Simulation summary

We ran DFT (r2SCAN) on huntite (CaMg3C4O12) and found that its band center of the strongest IR absorption is 1451 cm-1, its intensity of the strongest infrared line is 7478 km/mol, its infrared intensity sum is 14495 km/mol and its highest polar longitudinal optical phonon frequency is 1622 cm-1.
We ran DFT (r2SCAN) on Ti2Ni2InSb (space group I-42d) and found that its band center of the strongest IR absorption is 247 cm-1, its intensity of the strongest infrared line is 1510 km/mol, its infrared intensity sum is 2768 km/mol and its highest polar longitudinal optical phonon frequency is 286 cm-1.
When BaV(BO3)2 (space group R-3) is calculated with r2SCAN+U and HSE06, the band center of the strongest IR absorption is 1220 cm-1, the intensity of the strongest infrared line is 8802 km/mol, the infrared intensity sum is 14707 km/mol and the highest polar longitudinal optical phonon frequency is 1418 cm-1.
We ran DFT (r2SCAN) on Na2HPO3 (space group P21/c) and found that its band center of the strongest IR absorption is 1085 cm-1, its intensity of the strongest infrared line is 582 km/mol, its infrared intensity sum is 2626 km/mol and its highest polar longitudinal optical phonon frequency is 2428 cm-1.
We ran DFT (r2SCAN) on SnNa4O3 (space group Cc) and found that its band center of the strongest IR absorption is 512 cm-1, its intensity of the strongest infrared line is 558 km/mol, its infrared intensity sum is 2783 km/mol and its highest polar longitudinal optical phonon frequency is 610 cm-1.
When Ca2NI (space group P63/mmc) is calculated with DFT (r2SCAN), the band center of the strongest IR absorption is 270 cm-1, the intensity of the strongest infrared line is 2049 km/mol, the infrared intensity sum is 2837 km/mol and the highest polar longitudinal optical phonon frequency is 468 cm-1.
We ran r2SCAN+rVV10 and r2SCAN on In2GeTe6 (space group C2/c) and found that its band center of the strongest IR absorption is 185 cm-1, its intensity of the strongest infrared line is 242 km/mol, its infrared intensity sum is 1250 km/mol and its highest polar longitudinal optical phonon frequency is 242 cm-1.
We ran r2SCAN+rVV10 and r2SCAN on Zn2TeSe (space group P3m1) and found that its band center of the strongest IR absorption is 194 cm-1, its intensity of the strongest infrared line is 240 km/mol, its infrared intensity sum is 608 km/mol and its highest polar longitudinal optical phonon frequency is 239 cm-1.
When ZrF4 (space group P21/c) is calculated with DFT (r2SCAN), the band center of the strongest IR absorption is 465 cm-1, the intensity of the strongest infrared line is 403 km/mol, the infrared intensity sum is 2396 km/mol and the highest polar longitudinal optical phonon frequency is 665 cm-1.
When VRbP2S7 (space group C2) is calculated with r2SCAN+rVV10 and HSE06, the band center of the strongest IR absorption is 598 cm-1, the intensity of the strongest infrared line is 961 km/mol, the infrared intensity sum is 4459 km/mol and the highest polar longitudinal optical phonon frequency is 632 cm-1.
We ran r2SCAN+U and HSE06 on CoBa2F6 (space group I4/mmm) and found that its band center of the strongest IR absorption is 197 cm-1, its intensity of the strongest infrared line is 703 km/mol, its infrared intensity sum is 2051 km/mol and its highest polar longitudinal optical phonon frequency is 513 cm-1.
We ran r2SCAN+U and HSE06 on Ba2VO9P2 (space group C2/c) and found that its band center of the strongest IR absorption is 933 cm-1, its intensity of the strongest infrared line is 2221 km/mol, its infrared intensity sum is 9891 km/mol and its highest polar longitudinal optical phonon frequency is 1142 cm-1.
We ran DFT (r2SCAN) on Na4Zr2Si3O12 (space group R-3c) and found that its band center of the strongest IR absorption is 919 cm-1, its intensity of the strongest infrared line is 3760 km/mol, its infrared intensity sum is 18363 km/mol and its highest polar longitudinal optical phonon frequency is 1104 cm-1.
We ran DFT (r2SCAN) on anticotunnite Li2O and found that its band center of the strongest IR absorption is 295 cm-1, its intensity of the strongest infrared line is 362 km/mol, its infrared intensity sum is 1435 km/mol and its highest polar longitudinal optical phonon frequency is 747 cm-1.
We ran DFT (r2SCAN) on Al2CO (space group R-3m) and found that its band center of the strongest IR absorption is 717 cm-1, its intensity of the strongest infrared line is 2599 km/mol, its infrared intensity sum is 5227 km/mol and its highest polar longitudinal optical phonon frequency is 931 cm-1.
We ran DFT (r2SCAN) on Al7GaO12 (space group R-3) and found that its band center of the strongest IR absorption is 554 cm-1, its intensity of the strongest infrared line is 3208 km/mol, its infrared intensity sum is 16205 km/mol and its highest polar longitudinal optical phonon frequency is 883 cm-1.